First-principles data

Sr<sub>6</sub>ZrO<sub>8</sub> (Fm-3m, No. 225) by the RPA on formation and cohesion (on r²SCAN's orbitals) => RPA atomization energy per atom 5.52 eV atom⁻¹